Calculated properties

Cu–Zr alloy (Zr content: 0.09%, crystallite size: 200 nm, grain boundary type: Σ5(100) twist) was studied in PBE with saddles, where its activation energy for host-metal diffusion in the solute-covered grain boundary equals 1.07 eV, its residual solute content in the grains equals 0.054 at%, its segregation energy ΔE_seg equals -0.913 eV and its log10(lifetime in hrs) equals 4.22.
Within spin-polarised PBE, a Σ5(210) boundary in iron decorated with phosphorus and zirconium is found to have a specific grain-boundary energy of -0.262 J/m^2, a grain boundary segregation energy of -1.08 eV per solute, a segregation energy for the most loosely bound solute of -0.885 eV and a grain-boundary expansion e_GB of 1.59 Å.